| Crystal | Space group | System | Method | Remark | Result |
|---|---|---|---|---|---|
| Li$_3$SrAlTe$_4$ | P$\bar{4}$3m, No. 215 | -1% biaxial strain in the (001) plane | DFT (r2SCAN) | - | orientationally averaged effective hole mass (harmonic average) 0.819 mₑ |
| PbSn$_3$O$_4$ | Cm, No. 8 | - | DFT (PBE) | - | orientationally averaged effective hole mass (harmonic average) 1.018 mₑ |
| ordered Ge$_{0.5}$Si$_{0.5}$O$_2$ | C2, No. 5 | -0.75% biaxial strain in the (001) plane | DFT (PBE) | doubtful | orientationally averaged effective hole mass (harmonic average) 3.485 mₑ |
| SnCdS$_2$ | - | nanosheet, on the lattice of SnCdSe2 | DFT (PBEsol) | - | orientationally averaged effective hole mass (harmonic average) 0.607 mₑ |
| Cs$_2$Au$_4$CdS$_4$ | Ibam, No. 72 | - | DFT (PBE) | - | orientationally averaged effective hole mass (harmonic average) 2.521 mₑ |
| ZnGeTi$_2$O$_6$ | R3, No. 146 | -3% biaxial strain in the (0001) plane, other dimensions held | DFT (r2SCAN) | - | orientationally averaged effective hole mass (harmonic average) 3.664 mₑ; direction-averaged in-plane stress σ$_{ip}$ (positive for tension) -13.96 GPa |
| H$_4$SnN$_2$F$_2$ | C2/m, No. 12 | +1.5% shear strain between [001] and [010] | r2SCAN+D3(BJ) | doubtful | orientationally averaged effective hole mass (harmonic average) 0.981 mₑ |
| SrSe | Fm-3m | +1.2% shear strain between [001] and [110] | DFT (r2SCAN) | - | orientationally averaged effective hole mass (harmonic average) 0.471 mₑ; E(ε) − E(0) 0.379 meV atom⁻¹; σ$_{shear}$ 0.278 GPa |
| Li$_4$SrSe$_2$Br$_2$ | P4/mmm, No. 123 | - | DFT (r2SCAN) | - | orientationally averaged effective hole mass (harmonic average) 0.899 mₑ |
| cubic NaBaCeAsO6 | F-43m | - | DFT (PBEsol) | doubtful | orientationally averaged effective hole mass (harmonic average) 1.643 mₑ |
| Ba$_2$ScNbO$_6$ | P4/mmm, No. 123 | +2% uniaxial strain along [110] | revTPSS | doubtful | orientationally averaged effective hole mass (harmonic average) 1.590 mₑ |
| ordered GaP$_{0.6}$As$_{0.4}$ | R3m, No. 160 | +2.4% biaxial strain in the (0001) plane, other dimensions held | PW91 | - | orientationally averaged effective hole mass (harmonic average) 0.101 mₑ |